Computed values

Calculations on cesium zirconium iodide (Cs2ZrI6) (space group P-3m1) with HSE06 yield a calculated bandgap of 2.61 eV.
With r2SCAN+rVV10, we obtain for RbK2Ba2Bi3 (space group I-42m) a magnetization M of 0.00 Bohr magnetons per atom.
With r2SCAN+D4, we obtain for BiSbSe2S (space group P3m1) (remark: without LO-TO splitting) a highest optical phonon frequency at Γ of 249 1/cm.
With r2SCAN, we obtain for TiRuB (space group P-62m) an average volume per atom of 11.5 Å3/atom.
With r2SCAN+rVV10, we obtain for SrSn2Se3 (space group P-3m1) an E_f of -1.04 eV per atom.
Calculations on NaSnP (space group P6_3mc) with r2SCAN, of the electrons alone, at long wavelengths yield a n of 3.000 and a double refraction of 0.603.
Calculations on LaMo2Tc2Si2 (space group Cmmm) with r2SCAN yield an E_f of -0.39 eV per atom.
Calculations on BaGeN2 (space group Cmce) with r2SCAN yield a theoretical density of 5.96 g/cc, an energy relative to competing phases of -87 meV atom⁻¹ and an E_coh of 4.56 eV per atom.
Calculations on Rb3SnBiH2 (space group R3m) with r2SCAN+rVV10 yield an average volume per atom of 32.7 Å3/atom.
Calculations on Sc3PbN (space group Pm-3m) with phonons alone in r2SCAN, at 300 K yield a mean free path of conduction electrons at 300 K with the r2SCAN meta-GGA of 4.0 nm.
Calculations on CaMn2Bi2 (space group P-3m1) with r2SCAN yield a theoretical density of 6.69 g/cc, an energy relative to competing phases of -12 meV atom⁻¹ and an E_coh of 3.04 eV per atom.
Calculations on NaCON (space group R-3c) with PBE0 yield a magnetization M of 0.00 Bohr magnetons per atom.